compound & functional & remark & reaction energy for separately adsorbed reactants and products [eV] \\
\hline
MoSi2(10-11) surface reaction SiCl3I* → SiCl2I* + Cl* (hexagonal crystal structure, Si-terminated slab) & rev-vdW-DF2 & not checked against measurements; the surface itself rearranges & -1.12 \\